Within r²SCAN, KNaGdNbO5 in P4/nmm is found to have a mass per unit volume of 4.95 g/cm3, a decomposition energy (negative if stable) of -7 meV/atom and an E_coh of 5.86 eV atom⁻¹.

SnSrGeO5 in C2/c, #15 was studied in HSE, where its calculated direct gap E_g^dir equals 4.51 eV.